Simulation summary

With rigid-ion Morse (force field), we obtain for scheelite-type zirconium orthosilicate (+1.5% biaxial strain parallel to (110)) a strain-induced change in total energy of 6.626 meV per atom and an average in-plane normal stress (+ tensile, − compressive) of 6.923 GPa. Calculations on FeCoPd6 [P4/mmm] (-2.25% biaxial strain parallel to (001)) with EAM (force field) yield a strain-induced change in total energy of 8.582 meV per atom and an average in-plane normal stress (+ tensile, − compressive) of -4.544 GPa. Calculations on tetragonal strontium titanium oxide (+1.5% biaxial strain parallel to (110)) with DFT (r2SCAN) yield a strain-induced change in total energy of 5.870 meV per atom and an average in-plane normal stress (+ tensile, − compressive) of 5.422 GPa. With MACE-MPA-0 (machine-learned potential), we obtain for K2TaBr6 [Fm-3m] (uniaxial [110] strain of +2.4%) a strain-induced change in total energy of 0.506 meV per atom and a longitudinal stress in uniaxial tension (+) or compression (−) of 0.187 GPa. Calculations on C2H12F6N6Ti [C2/m] (+2.4% biaxial strain parallel to (001)) with r2SCAN+rVV10 yield a strain-induced change in total energy of 2.528 meV per atom and an average in-plane normal stress (+ tensile, − compressive) of 1.719 GPa. Calculations on LiSmPd2P2 [P-3m1] (+1.2% uniaxial strain along [1-100]) with CHGNet 0.3.0 (machine-learned potential) yield a strain-induced change in total energy of 0.443 meV per atom and a longitudinal stress in uniaxial tension (+) or compression (−) of 0.777 GPa. With SevenNet-0 (machine-learned potential), we obtain for Mo4Ir2PtAg [Pmm2] ((001) biaxial strain, ε_∥ = +2.25%, ε_⊥ = 0) a strain-induced change in total energy of 26.34 meV per atom and an average in-plane normal stress (+ tensile, − compressive) of 11.38 GPa. Calculations on fergusonite LaNbO4 [C2/c] (+2.25% shear strain between [100] and [010]) with DFT (PBEsol) yield a strain-induced change in total energy of 0.987 meV per atom and a shear stress of 1.029 GPa. Calculations on W2Ru5Ni [Amm2] (-2% biaxial strain parallel to (001)) with PET-MAD-S 1.6 (machine-learned potential) yield a strain-induced change in total energy of 17.66 meV per atom and an average in-plane normal stress (+ tensile, − compressive) of -10.97 GPa. Calculations on stannite Cu2HgGeS4 (-2% biaxial strain parallel to (100)) with DFT (LDA) yield a strain-induced change in total energy of 4.142 meV per atom and an average in-plane normal stress (+ tensile, − compressive) of -1.764 GPa. With rev-vdW-DF2, we obtain for GeAsSe [Pnna] (+4.5% uniaxial strain along [100], other dimensions held) a strain-induced change in total energy of 9.656 meV per atom and a longitudinal stress in uniaxial tension (+) or compression (−) of 2.656 GPa. With PET-OMAD-S (machine-learned potential), we obtain for BAlN2 [Pca21] (-3% biaxial strain parallel to (001)) a strain-induced change in total energy of 27.04 meV per atom and an average in-plane normal stress (+ tensile, − compressive) of -19.52 GPa.